First-principles data

a mean-field microkinetic model on r2SCAN+rVV10//rev-vdW-DF2 (worse than guessing on published processes) run on thermal ALD of RuAl on Al-terminated RuAl(100) from Ru(tmm)(CO)3, then AlH(CH3)2, doses: 10 Pa for 2 s then 100 Pa for 10 s, with 5 s purges, tmm: trimethylenemethane (remark: this model missed its lab check; growth from the precursor alone may be false; the model has no sink for the precursor's carbon, so any that stays limits growth; the cycles deposit an excess of the co-reactant's metal, with solid C favoured; the co-reactant alone keeps depositing its own metal) finished: net Al loading per cycle at T = 400 °C = 140 atoms/nm², net Ru loading per cycle at T = 400 °C = 0.11 atoms/nm²
a mean-field microkinetic model on optB88-vdW//rev-vdW-DF2 (worse than guessing on published processes) run on Al₃Ta-on-Al₃Ta(110) thermal ALD (Al-terminated starting surface, Ta(CH₃O)₅ pulse then AlH(CH₃)₂ pulse), doses: 10 Pa for 2 s then 100 Pa for 10 s, with 5 s purges (remark: this model missed its lab check; the model has no sink for the precursor's carbon, so any that stays limits growth; saturation is unsure, as dense layers rebuild the surface; growth, with solid Al2O3 favoured; the co-reactant alone keeps depositing its own metal; not yet steady) finished: net Al loading per cycle at T = 200 °C = 2.1 atoms/nm², net Ta loading per cycle at T = 200 °C = 0.69 atoms/nm²
a mean-field microkinetic model on optB88-vdW//rev-vdW-DF2 (worse than guessing on published processes) run on thermal ALD cycle CoH(PF₃)₄ → purge → Al(CH₃)₃ → purge for CoAl on the Al/Co-terminated (110) surface of CoAl, doses: 10 Pa for 2 s then 100 Pa for 10 s, with 5 s purges (remark: this model missed its lab check; growth from the precursor alone may be false; no growth of CoAl, with solid C favoured; that may be false, as this functional puts deposition too far uphill; not yet steady) finished: net Al loading per cycle at T = 300 °C = 0.012 atoms/nm², net Co loading per cycle at T = 300 °C = 0.00 atoms/nm²
a mean-field microkinetic model on rev-vdW-DF2 (worse than guessing on published processes) run on thermal ALD of CuAl2 on Al-terminated θ-CuAl2(001) from [Cu(Me-amd)]2, then Al(CH3)2Cl, then H2, doses: 10 Pa for 2 s then 100 Pa for 10 s then 100 Pa for 10 s, with 5 s purges, Me-amd: N,N'-dimethylacetamidinate (remark: this model missed its lab check; growth from the precursor alone may be false; the precursor already loosens a ligand as it lands; the model has no sink for the precursor's carbon, so any that stays limits growth; saturation is unsure, as dense layers rebuild the surface; self-limited growth, off the film's composition, with solid AlN favoured; not yet steady) finished: net Al loading per cycle at T = 300 °C = 0.12 atoms/nm², net Cu loading per cycle at T = 300 °C = 0.19 atoms/nm²
a mean-field microkinetic model on RPBE//rev-vdW-DF2 (worse than guessing on published processes) run on thermal ALD of Al3Sc on Al/Sc-terminated Al3Sc(111) from ScCp3, then Al(CH3)2Cl, then H2, doses: 10 Pa for 2 s then 100 Pa for 10 s then 100 Pa for 10 s, with 5 s purges (remark: this model missed its lab check; the precursor already loosens a ligand as it lands; the model has no sink for the precursor's carbon, so any that stays limits growth; saturation is unsure, as dense layers rebuild the surface; no growth of Al3Sc, with solid C favoured; that may be false, as this functional puts deposition too far uphill; not yet steady) finished: net Al loading per cycle at T = 100 °C = -0.065 atoms/nm², net Sc loading per cycle at T = 100 °C = -0.021 atoms/nm²
a mean-field microkinetic model on r2SCAN+rVV10//rev-vdW-DF2 (worse than guessing on published processes) run on thermal ALD of Al3Ti on Al-terminated Al3Ti(110) from TiI4, then Al(CH3)3, then H2, doses: 10 Pa for 2 s then 100 Pa for 10 s then 100 Pa for 10 s, with 5 s purges (remark: this model missed its lab check; saturation is unsure, as dense layers rebuild the surface; no growth of Al3Ti, with solid TiC favoured; that may be false, as this functional puts deposition too far uphill; not yet steady) finished: net Al loading per cycle at T = 100 °C = 0.00 atoms/nm², net Ti loading per cycle at T = 100 °C = 0.011 atoms/nm²
a mean-field microkinetic model on rev-vdW-DF2 (worse than guessing on published processes) run on ABC-type thermal ALD of TiAl (A = Ti(C₆H₆)₂, B = AlCl₃, C = H₂) on the Al-terminated γ-TiAl(110) surface, doses: 10 Pa for 2 s then 100 Pa for 10 s then 100 Pa for 10 s, with 5 s purges (remark: this model missed its lab check; the model has no sink for the precursor's carbon, so any that stays limits growth; saturation is unsure, as dense layers rebuild the surface; etching, with solid TiC favoured; that may be false, as this functional puts deposition too far uphill) finished: net Al loading per cycle at T = 300 °C = -1.6 atoms/nm², net Ti loading per cycle at T = 300 °C = -1.6 atoms/nm²
a mean-field microkinetic model on rev-vdW-DF2 (worse than guessing on published processes) run on thermal ALD cycle Ni(CO)₄ → purge → AlH(CH₃)₂ → purge for NiAl on the Al/Ni-terminated (110) surface of NiAl, doses: 10 Pa for 2 s then 100 Pa for 10 s, with 5 s purges (remark: this model missed its lab check; growth from the precursor alone may be false; the model has no sink for the precursor's carbon, so any that stays limits growth; saturation is unsure, as dense layers rebuild the surface; unlimited, CVD-like growth from an endless supply of gas, off the film's composition, with solid C favoured) finished: net Al loading per cycle at T = 100 °C = 0.00 atoms/nm², net Ni loading per cycle at T = 100 °C = 4.4 atoms/nm²